We ran r2SCAN+rVV10 on a free-standing (101) slab of nonpolar orthorhombic (Pbcn) ZrO2 with 5 cation layers (hkl relative to a 5.0 Å × 5.6 Å × 5.2 Å cell, unpassivated) (remark: not checked against measurements; the Pbcn crystal isn't quite a minimum; it may have no barrier to the lower form; only metastable) and found that its spacing between cation layers 1 and 2 (counted from the face with the higher vacuum level) is 1.556 Å, its spacing between cation layers 2 and 3 (counted from the face with the higher vacuum level) is 1.901 Å and its spacing between cation layers 3 and 4 (counted from the face with the higher vacuum level) is 2.028 Å. We ran r2SCAN+rVV10 on a vacuum-separated HfO2 (-101) slab containing 8 cation layers and constructed from the monoclinic structure (space group P21/c) (with 3 adsorbed H2O per face in a 35 Å² surface unit cell) (remark: not checked against measurements) and found that its spacing between cation layers 1 and 2 (counted from the surface, mean of both faces) is 2.036 Å, its spacing between cation layers 2 and 3 (counted from the surface, mean of both faces) is 1.988 Å, its spacing between cation layers 3 and 4 (counted from the surface, mean of both faces) is 1.973 Å and its spacing between cation layers 4 and 5 (counted from the surface, mean of both faces) is 1.983 Å. We ran r2SCAN+rVV10 on a free-standing (11-20) film of hexagonal La2O3, space group P-3m1, 7 cation layers thick (hkl relative to a 3.9 Å × 3.9 Å × 6.1 Å cell, unpassivated) (remark: not checked against measurements) and found that its spacing between cation layers 1 and 2 (counted from the surface, mean of both faces) is 1.865 Å, its spacing between cation layers 2 and 3 (counted from the surface, mean of both faces) is 2.010 Å and its spacing between cation layers 3 and 4 (counted from the surface, mean of both faces) is 1.962 Å. We ran r2SCAN+rVV10 on a vacuum-separated Hf0.5Zr0.5O2 (010) slab containing 6 cation layers and constructed from the monoclinic structure (space group P21/c) (ordered in alternate Hf and Zr planes, both in-plane lattice constants strained by +3%, zero adsorbate coverage) (remark: not checked against measurements) and found that its spacing between cation layers 1 and 2 (counted from the surface, mean of both faces) is 2.337 Å, its spacing between cation layers 2 and 3 (counted from the surface, mean of both faces) is 2.601 Å and its spacing between cation layers 3 and 4 (counted from the surface, mean of both faces) is 2.523 Å.